DFT results

1. m-zirconium oxide, Ga_{Zr}-Ge_{Zr} pair, charge 0, spin 1/2, about C1 symmetry, nucleus: Zr with 7 O at 2.04 to 2.37 Å, 4.83 Å from the atom with the most spin: PBEsol on HSE06 geometries (remark: a lower, rearranged state exists) quadrupole coupling eQVzz/h of ⁹¹Zr -33.2 MHz, net spin on the atom (in its Voronoi cell) 0.000 electrons